Simulation summary

Within r²SCAN+rVV10, the etch step *RuCl2 + *Cl → RuCl3(g) (the Ru is an adatom, and takes Cl from the terrace) on Ru(0001) bearing 4.0 terrace Cl per nm² (1.01 nm² slab cell) (remark: a structure isn't fully relaxed; other bonds change too) is found to have a q_TS(Cl) of the reacting atom (Bader) of -0.49 e.